Computed values

Task: estimate the r2SCAN meta-GGA result for an O atom (bonded to 1 In, 1 Ga and 1 Zn; 3.94 Å from the defect) at an O vacancy holding one H (charge -1; as H on metal; the missing O was bonded to 3 In; nearest metals In at 1.9 Å, In at 2.0 Å, In at 2.4 Å, In at 3.0 Å and Ga at 3.5 Å) in non-crystalline In–Ga–Zn oxide with [In]:[Ga]:[Zn] = 3:2:1 (remark: not checked against measurements; a learned potential made the glass; metals trap two of the electrons, and in HSE06 such forms are almost never as stable as charge +1; without the cell's charged background, about 0.2 eV higher per unit of positive charge; with the core hole its sign may differ).
Answer: initial-state O 1s core-level binding energy shift relative to the O average in the defect-free film -0.74 eV and O 1s binding energy shift in the initial-state approximation, relative to the same atom without the defect -0.07 eV

Q: What does RPBE ΔSCF on r2SCAN+rVV10 geometries give for an O atom (bonded to Ru, and to Si of the surface; one of 4 alike) of intact adsorbed RuO4 on clean Si-Co-Si trilayer-terminated CoSi<sub>2</sub>(111) (0.91 nm⁻² coverage) (remark: its lab check passed, but had no case like this; partly dissociated, with a bond stretched by over 18%; may be in another magnetic state; at best metastable, as a reacted form is lower; a bond of the surface opens)?
A: The binding energy of the O 1s photoemission line (zero at the Fermi level, calibrated using one measured line) is 529.10 eV.

Q: What does LAK on r2SCAN geometries give for a Ga atom (bonded to 4 O; 3.64 Å from the defect) at an O vacancy (charge 0; the missing O was bonded to 4 Zn; nearest metals Zn at 1.8 Å, Zn at 1.8 Å, Zn at 1.9 Å, Zn at 3.0 Å and Ga at 3.3 Å) in amorphous GaZnO_x (Ga/Zn = 1/1) (remark: such values missed their lab check; a learned potential made the glass)?
A: The NQCC C_Q for Ga-71 is 17.6 MHz.

Q: What does DFT (PBEsol) give for the band of the bend of SiH bonded to Ge and two Si (2 modes per cell) at the reacting site after the step AsH3(g) → AsH2* + H* (at two bonded surface atoms (bare Ge and bare Ge)) on Si(110) with adsorbed H covering the rest of the surface (supercell cross-section 1.3 nm²) (remark: not checked against measurements; the product may have lower forms; rough, from few k-points)?
A: The IR intensity per cell summed over both in-plane directions is 440 km/mol.

Q: What does PBEsol on HSE06 geometries give for an O vacancy (charge 0; 3.1 Å into the amorphous Al2O3 from the interface; nearest its centre are Al at 1.6 Å, Al at 1.6 Å and Al at 1.8 Å) in a stack of amorphous Al<sub>2</sub>O<sub>3</sub> capped with amorphous HfO<sub>2</sub> (remark: atoms' shifts narrowly missed their lab check; one small model of the interface)?
A: The defect-induced Al 2p core-level binding energy shift (initial-state approximation, single atom at 1.6 Å from the defect centre, lower-valued of 2 groups there) is 0.04 eV, the defect-induced initial-state Al 2p binding-energy shift for one atom 1.6 Å from the defect center (higher-valued of 2 site types at that distance) is 0.20 eV, the change in initial-state Al 2p binding energy caused by the defect at one atom 1.8 Å from its centre is 0.20 eV, the change in initial-state O 1s binding energy caused by the defect at one atom 2.3 Å from its centre is 0.25 eV, the defect-induced initial-state O 1s binding-energy shift averaged over 2 atoms 2.5 Å from the defect center (lower-valued of 2 site types at that distance) is 0.12 eV and the defect-induced initial-state O 1s binding-energy shift for one atom 2.5 Å from the defect center (higher-valued of 2 site types at that distance) is 0.23 eV.

Q: What does HSE06-D3(BJ)//r2SCAN+rVV10 give for the reaction O-WCl4* + H2O2 → O-WCl3(OOH)* + HCl (co-reactant's ligand exchange; following O-H* + WCl5 → O-WCl4* + HCl; the grafted W is bonded to one O and one OH of the surface) on silanol-terminated SiO<sub>2</sub>(101) in the α-cristobalite structure, α<sub>OH</sub> = 4.9 OH/nm² (single silanols only) (periodic surface cell, 1.63 nm²) (remark: not checked against measurements)?
A: The reactant adsorption energy (negative if bound) is -1.21 eV, the reaction energy ΔE, separated reactants → separated products is 0.03 eV, the E<sub>rxn</sub> at the most stable site found (separated products vs. separated reactants) is -0.21 eV, the energy change from separated reactants to products still adsorbed on the surface is -0.23 eV and the energy needed to release the adsorbed product into the gas phase is 0.25 eV.

Q: What does RPBE//rev-vdW-DF2 give for CH<sub>3</sub>CH<sub>2</sub>OH(ad) → CH<sub>2</sub>CH<sub>2</sub>OH(ad) + H(ad) on EtCp/Ir(111) (EtCp precoverage 1.9 × 10¹⁴ cm⁻²) (cell cross-section 1.61 nm^2) (remark: any barrier to entering the layer is left out)?
A: The TS energy vs. gas-phase reactant is 1.30 eV.

Q: What does HSE06 hybrid DFT give for a rhenium substitutional on aluminum (ReAl) in CuAu-I Ga<sub>0.5</sub>Al<sub>0.5</sub>As (atomically ordered alloy, each species in equilibrium with its pure elemental phase) (remark: a hybrid suits this metal reservoir poorly; not checked against measurements)?
A: The midgap formation energy is 3.65 eV, the equilibrium charge state for a mid-gap Fermi level is 0.00 e, the formation energy at the VBM for charge state +2 is 3.08 eV, the formation energy at the VBM for charge state +1 is 3.10 eV, the formation energy at the VBM for charge state 0 is 3.65 eV and the formation energy at the VBM for charge state -1 is 5.41 eV.

Task: estimate the r2SCAN meta-GGA result for an O atom (bonded to 2 Ga and 1 Zn; to 2 Ga and 2 Zn without the defect; 3.72 Å from the defect) at interstitial H (charge -1; as a hydroxyl; nearest metals Zn at 2.3 Å, Ga at 2.5 Å, In at 2.7 Å, In at 3.0 Å and Ga at 3.1 Å) in amorphous In-Ga-Zn oxide (In:Ga:Zn = 2:3:1) (remark: not checked against measurements; a learned potential made the glass; it may ionize in a larger cell; metals trap two of the electrons, and in HSE06 such forms are almost never as stable as charge +1; includes a lasting rearrangement of the glass; without the cell's charged background, about 0.2 eV higher per unit of positive charge; with the core hole its sign may differ).
Answer: initial-state O 1s core-level binding energy shift relative to the O average in the defect-free film -0.08 eV and O 1s binding energy shift in the initial-state approximation, relative to the same atom without the defect -0.34 eV

Task: estimate the ωB97M-V//ωB97X-D3(BJ) result for gaseous SeMe(tBu) (name: (tert-butyl)(methyl)selenium).
Answer: cation relaxation energy (E<sub>relaxed</sub> − E<sub>neutral</sub> geometry) -0.07 eV

Task: estimate the r2SCAN with half a core hole result for an O atom (of a hydroxyl; neighbours Ga at 1.83 Å (which has 4 O), Ga at 2.07 Å (5 O); H at 0.983 Å; 0.98 Å from the defect) at interstitial H (charge +1; as a hydroxyl; nearest metals Ga at 2.3 Å, Ga at 2.6 Å, Ga at 2.6 Å, Ga at 2.7 Å and Ga at 2.9 Å) in amorphous InGaO_x (In/Ga = 1/5) (convolved with a 1 eV broadening function, energies calibrated on the observed peak of ZnO) (remark: not checked against measurements; a learned potential made the glass).
Answer: O K-edge XAS peak cross-section (1st of 2 peaks) 1.45 Mb and maximum cross-section σ<sub>max</sub> of O K-edge absorption peak 2 of 2 1.47 Mb

Task: estimate the r2SCAN meta-GGA result for P_B at the As core of the 90° Shockley partial dislocation in cubic BAs (F-43m, cubic) (Burgers vector 1/6⟨112⟩, line along ⟨110⟩, glide plane (111), core structure: glide set, with the double-period reconstruction, one defect per 13.5 Å of line) (remark: not checked against measurements).
Answer: (+2/+1) transition level above the bulk valence band maximum for the defect in bulk material 0.65 eV and (+1/0) transition level above the bulk valence band maximum for the defect in bulk material 1.06 eV

Q: What does rev-vdW-DF2 give for the H<sub>2</sub> adsorbate on the IrAl(110) slab with mixed Al–Ir termination and a pre-existing adlayer of 8.8 CH<sub>3</sub> units per nm² (cell cross-section 1.02 nm^2)?
A: The length of the H–H bond in the adsorbed state is 0.75 angstrom.

Q: What does PBE0-D3(BJ)/SMD//B3LYP-D4 give for the aqueous cleavage of the Si-O bond of Si(OSiH3)(OH)2-OSiH3 (a cluster model of SiO2) by F⁻ (1 further explicit water, etchant at 1 mol/L, associative path) (remark: this method missed its lab check; with so few waters the separated reactants lie too high, so the etchant seems too reactive)?
A: The free energy of the pre-reaction complex with respect to the isolated reactants at 25 °C is -21.5 kJ/mol, the Gibbs energy of activation Δ‡G for TS1 measured from the isolated reactants (formation of the Si-F bond, 25 °C) is 10.7 kJ/mol, the Gibbs energy of the addition intermediate at 25 °C measured from the isolated reactants is -8.4 kJ/mol, the free energy of the second transition state (Si–O bond breaking) relative to the isolated reactants at 25 °C is 31.3 kJ/mol and the Gibbs free energy of the product complex relative to the separated reactants at 25 °C is -4.7 kJ/mol.

Q: What does r2SCAN ΔSCF on r2SCAN+rVV10 geometries give for a surface O atom (bonded to 2 Zr, and to Mg of the adsorbate; level with the adsorbate-free surface's top heavy atom) beside intact adsorbed MgCp2 on bare monoclinic ZrO2(-111) (coverage 0.75 per nm²) (remark: its lab check passed, but had no case like this; partly dissociated, with a bond stretched by over 18%)?
A: The BE(O 1s) relative to E<sub>vac</sub> of the surface prior to adsorption (single-line experimental calibration) is 534.68 eV, the E<sub>B</sub>(O 1s) − E<sub>B</sub>(substrate O 1s) is -0.47 eV, the O 1s CLS in the initial-state approximation, relative to the substrate peak is -0.71 eV and the final-state component of the O 1s CLS (referenced to the substrate line) is 0.24 eV.

Task: estimate the HSE06 hybrid DFT result for Pca2_1 HfO<sub>2</sub>:(Y,Ce) with 6.25% Y and 3.12% Ce on the cation sublattice and 1.56% charge-compensating V_O on the O sublattice (zero stress, one Hf<sub>29</sub>Y<sub>2</sub>CeO<sub>63</sub> special quasirandom structure (SQS)) (remark: not checked against measurements).
Answer: cell parameter a 5.263 angstrom, unit-cell dimension along the b axis 5.063 angstrom and c-axis lattice parameter 5.101 angstrom

Task: estimate the r2SCAN-D4//ωB97X-D3(BJ) result for the gas-phase formation of TiCl<sub>4</sub> and HF from TiCl<sub>3</sub>F and HCl by protonolysis (remark: the same calculation in ωB97M-V missed its lab check on activation energies).
Answer: H(TS) − H(separated reactants) at 298 K on the singlet (S = 0) surface 43.3 kJ/mol

Task: estimate the PBEsol on HSE06 geometries result for a barium–sulfur defect pair (BaHf–SO) in monoclinic HfO<sub>2</sub> (q = +1, S = 1/2, 3-fold coordinated O site with a mean Hf–O distance of 2.08 Å, approximate C1 symmetry) (remark: this charge is never the stable one).
Answer: total barium spin population 0.03 electrons, total hafnium spin population 0.03 electrons, total oxygen spin population 0.49 electrons and total sulfur spin population 0.45 electrons

Q: What does r2SCAN+rVV10 give for the reaction O-H* + Sn(tBu)(NMe2)3 → O-Sn(tBu)(NMe2)2* + HNMe2 (first ligand exchange) on hydroxylated rutile-phase SnO<sub>2</sub>(110) bearing 4.7 terminal and 4.7 bridging OH groups per nm² (periodic surface cell, 1.29 nm²) (remark: not checked against measurements; sensitive to the slab's thickness)?
A: The reactant adsorption energy (negative if bound) is -1.08 eV, the reaction energy ΔE, separated reactants → separated products is -0.88 eV, the E<sub>rxn</sub> at the most stable site found (separated products vs. separated reactants) is -1.27 eV, the energy change from separated reactants to products still adsorbed on the surface is -1.80 eV and the energy needed to release the adsorbed product into the gas phase is 0.92 eV.

Q: What does LAK on r2SCAN geometries give for a hydroxyl's H at interstitial H (charge -1; with two electrons trapped on metals) in non-crystalline In–Ga–Zn oxide with [In]:[Ga]:[Zn] = 4:1:1 (remark: such values missed their lab check, which had only other elements; a learned potential made the glass; some sites may ionize in a larger cell; some sites aren't minima in HSE06; most sites include a lasting rearrangement of the glass; most sites are probably less stable than at charge +1)?
A: The ⟨abs(C_Q)⟩ of ²H over 7 sites whose O is bonded to 3 In is 0.246 MHz.

Q: What does HSE06 hybrid DFT give for a gallium–scandium defect pair (GaMg–ScMg) in cubic MgO (Fm-3m, cubic) (charge +1, spin 1/2, about C2v symmetry, nucleus: Mg with 6 O at 2.08 to 2.11 Å, 4.13 Å from the atom with the most spin, mean of 2 alike) (remark: this charge is never the stable one; the isotropic part lacks core polarization)?
A: The ²⁵Mg principal hyperfine coupling constant of smallest magnitude is -4.24 MHz, the ²⁵Mg principal hyperfine coupling constant of intermediate magnitude is -4.24 MHz and the largest-magnitude principal value of the ²⁵Mg hyperfine tensor is -4.97 MHz.

Q: What does rev-vdW-DF2 give for the bond-breaking step CH<sub>3</sub>CH<sub>2</sub>I* → CH<sub>3</sub>CHI* + hydrogen adatom on rhodium (111) with a preadsorbed CH<sub>2</sub>CHCH<sub>2</sub> density of 3.0 nm⁻² (cell cross-section 1.01 nm^2) (remark: this method missed its lab check on clean surfaces' barriers; the layer rearranges into a higher form than its reference, and a lower one may exist; an adsorbed state may be short-lived; the barrier may be too high, as the path starts above the reactants' lowest state)?
A: The reverse barrier height, E<sub>b</sub>,rev, from products at infinite separation on the surface is 0.70 eV.

Task: estimate the r2SCAN meta-GGA result for Zr_Mo substitutional defect in amorphous Mo<sub>2</sub>C (averaged over sites) (remark: a learned potential made the glass).
Answer: Bader partial charge of zirconium 1.42 e, Bader volume of Zr 12.5 Å^3, local magnetic moment of Zr 0 Bohr magnetons and d<sub>min</sub>(Zr–X), X = any neighbouring atom 2.28 angstrom

Task: estimate the r2SCAN ΔSCF on r2SCAN+rVV10 geometries result for an O atom (in CHO2; bonded to C, and to Ga of the surface; accepting an H bond from O) of reacted HCOOH (split into CHO2 (on Ga) and H (on O)) on hydroxylated β-Ga2O3(010), with 5.8 terminal OH and 5.8 bridging OH per nm² (coverage 0.73 per nm²) (remark: its lab check passed, but had no case like this; other products may be lower).
Answer: BE(O 1s) relative to E<sub>vac</sub> of the surface prior to adsorption (single-line experimental calibration) 537.20 eV, E<sub>B</sub>(O 1s) − E<sub>B</sub>(substrate O 1s) 1.46 eV, O 1s CLS in the initial-state approximation, relative to the substrate peak 0.60 eV and final-state component of the O 1s CLS (referenced to the substrate line) 0.86 eV